{"formula": "C6H5N3(100) surface", "sg": "#33", "xc": "r2SCAN", "ionization potential [eV]": 5.50}
{"formula": "Ag2GeS3(100) surface", "sg": "#36", "xc": "r2SCAN", "ionization potential [eV]": 5.91}
{"formula": "HgGeSe(100) surface", "sg": "#44", "xc": "r2SCAN+rVV10", "ionization potential [eV]": 4.84}
{"formula": "CdGaON(010) surface", "sg": "#29", "xc": "r2SCAN", "ionization potential [eV]": 5.02}
{"formula": "NaInSi2O6 clinopyroxene(11-1) surface", "xc": "r2SCAN", "ionization potential [eV]": 6.49}
{"formula": "BaErCuS3(130) surface", "sg": "#63", "xc": "r2SCAN", "remark": "4f levels left out", "ionization potential [eV]": 4.01}
{"formula": "HoTaO4(010) surface", "sg": "#13", "xc": "r2SCAN", "remark": "4f levels left out", "ionization potential [eV]": 7.94}
{"formula": "rock-salt CaO", "sg": "Fm-3m", "case": "(100) surface", "xc": "r2SCAN+U+rVV10", "ionization potential [eV]": 4.28}
{"formula": "Sc2Ti2O7(111) surface", "sg": "#12", "xc": "r2SCAN+rVV10", "ionization potential [eV]": 6.97}
{"formula": "PdSiS3(001) surface", "sg": "#12", "xc": "r2SCAN+rVV10", "ionization potential [eV]": 6.21}
{"formula": "Na2TeO4(110) surface", "sg": "#60", "xc": "r2SCAN", "ionization potential [eV]": 5.97}
{"formula": "Ba3MgSb2O9", "sg": "P63/mmc", "case": "(11-20) surface", "xc": "r2SCAN+rVV10", "ionization potential [eV]": 6.11}
{"formula": "Cu2HgSiTe2Se2", "sg": "C2", "case": "(100) surface", "xc": "r2SCAN", "ionization potential [eV]": 4.81}
{"formula": "RbKCO3", "sg": "P21/c", "case": "(102) surface", "xc": "r2SCAN", "ionization potential [eV]": 3.92}
{"formula": "KCuSe4(001) surface", "sg": "#19", "xc": "r2SCAN+rVV10", "ionization potential [eV]": 4.31}
{"formula": "CaWO4", "sg": "I41/a", "case": "(001) surface", "xc": "r2SCAN", "ionization potential [eV]": 7.88}
{"formula": "LiTmW2O8(100) surface", "sg": "#13", "xc": "r2SCAN", "remark": "4f levels left out", "ionization potential [eV]": 7.49}
{"formula": "monoclinic Ba2TiO4(001) surface", "xc": "r2SCAN+rVV10", "ionization potential [eV]": 4.58}
{"formula": "SrAg2GeS4(010) surface", "sg": "#23", "xc": "r2SCAN+rVV10", "ionization potential [eV]": 5.53}
{"formula": "TiGeO4(010) surface", "sg": "#65", "xc": "r2SCAN", "ionization potential [eV]": 7.83}
{"formula": "Cs2SiP2", "sg": "Ibam", "case": "(010) surface", "xc": "r2SCAN", "ionization potential [eV]": 1.89}
{"formula": "KCu2TaSe4", "sg": "Ama2", "case": "(010) surface", "xc": "r2SCAN", "ionization potential [eV]": 4.56}
{"formula": "CaTe2O5", "sg": "P21/c", "case": "(100) surface", "xc": "r2SCAN+rVV10", "ionization potential [eV]": 6.92}
{"formula": "CaSnGeO5(110) surface", "sg": "#2", "xc": "r2SCAN", "ionization potential [eV]": 6.88}
{"formula": "CdAlBiTe", "sg": "R3m", "case": "(11-20) surface", "xc": "r2SCAN+rVV10", "ionization potential [eV]": 4.97}
{"formula": "NaZnPO4(010) surface", "sg": "#14", "xc": "r2SCAN+rVV10", "ionization potential [eV]": 6.42}
{"formula": "Ag2CuSbS4(101) surface", "sg": "#121", "xc": "r2SCAN+rVV10", "ionization potential [eV]": 5.52}
{"formula": "Na2HgSiTe4(100) surface", "sg": "#121", "xc": "r2SCAN+rVV10", "ionization potential [eV]": 5.51}
{"formula": "Sc2Se2S", "sg": "R-3m", "case": "(0001) surface", "xc": "r2SCAN+rVV10", "ionization potential [eV]": 6.75}
{"formula": "orthorhombic BaZn2As2(001) surface", "xc": "r2SCAN", "ionization potential [eV]": 3.15}
{"formula": "HfTeO5", "sg": "C2/c", "case": "(11-2) surface", "xc": "r2SCAN", "ionization potential [eV]": 7.22}
{"formula": "CaPbTe2(110) surface", "sg": "#123", "xc": "r2SCAN+rVV10", "ionization potential [eV]": 4.64}